Simulation summary

| Formula | Symmetry | Functional | Result |
|---|---|---|---|
| PdPt4Cu4 | I4/mmm, No. 139 | DFT (r2SCAN) | unsigned quadrupole coupling constant (QCC) of Cu 4.60 MHz; max. NQR freq. (Cu) 2.60 MHz |
| C19H17NS | P-1 | r²SCAN+rVV10 | unsigned quadrupole coupling constant (QCC) of S 53.2 MHz; max. NQR freq. (S) 27.9 MHz |
| LiIO3 | P4_2/n, No. 86 | DFT (r2SCAN) | unsigned quadrupole coupling constant (QCC) of I 909 MHz; max. NQR freq. (I) 273 MHz |
| Rb6O2BrCl | Cmmm, No. 65 | r²SCAN+rVV10 | unsigned quadrupole coupling constant (QCC) of Br 12.1 MHz; max. NQR freq. (Br) 6.38 MHz; Cl-site Vzz 0.52 ×10²¹ V/m²; asymmetry parameter of the electric field gradient at Cl 0.23; unsigned quadrupole coupling constant (QCC) of Cl 1.03 MHz; max. NQR freq. (Cl) 0.522 MHz |
| LaAu2(SO4)4 | C2/m, No. 12 | DFT (r2SCAN) | unsigned quadrupole coupling constant (QCC) of S 4.88 MHz; max. NQR freq. (S) 2.52 MHz |
| RbBaPS4 | Pnma, No. 62 | r²SCAN+rVV10 | unsigned quadrupole coupling constant (QCC) of Ba 35.5 MHz; max. NQR freq. (Ba) 18.3 MHz; P-site Vzz 0.50 ×10²¹ V/m²; asymmetry parameter of the electric field gradient at P 0.37 |
| marrite (AgPbAsS3) | - | DFT (r2SCAN) | unsigned quadrupole coupling constant (QCC) of As 139 MHz; max. NQR freq. (As) 69.6 MHz |
| MgZnNiF6 | P-31c, No. 163 | r²SCAN+U | unsigned quadrupole coupling constant (QCC) of Zn 4.40 MHz; max. NQR freq. (Zn) 1.32 MHz; Ni-site Vzz -0.127 ×10²¹ V/m²; asymmetry parameter of the electric field gradient at Ni 0.00; unsigned quadrupole coupling constant (QCC) of Ni 0.496 MHz; max. NQR freq. (Ni) 0.248 MHz |
| Rb2KTiBr6 | Pmmn, No. 59 | r²SCAN+U+rVV10 | unsigned quadrupole coupling constant (QCC) of K 1.04 MHz; max. NQR freq. (K) 0.549 MHz; Ti-site Vzz 8.62 ×10²¹ V/m²; asymmetry parameter of the electric field gradient at Ti 0.07; unsigned quadrupole coupling constant (QCC) of Ti 51.5 MHz; max. NQR freq. (Ti) 11.0 MHz |
| Ti4NiIr3 | I4/mmm, No. 139 | DFT (r2SCAN) | unsigned quadrupole coupling constant (QCC) of Ni 6.08 MHz; max. NQR freq. (Ni) 3.04 MHz |
| C10H22Cl2CuN2 | C2, No. 5 | r²SCAN+rVV10 | unsigned quadrupole coupling constant (QCC) of Cu 16.2 MHz; max. NQR freq. (Cu) 8.17 MHz; Cl-site Vzz 13.3 ×10²¹ V/m²; asymmetry parameter of the electric field gradient at Cl 0.34; unsigned quadrupole coupling constant (QCC) of Cl 26.3 MHz; max. NQR freq. (Cl) 13.4 MHz |
| Rb2V4O9 | P4_2/m, No. 84 | r²SCAN+U | unsigned quadrupole coupling constant (QCC) of V 8.91 MHz; max. NQR freq. (V) 1.90 MHz |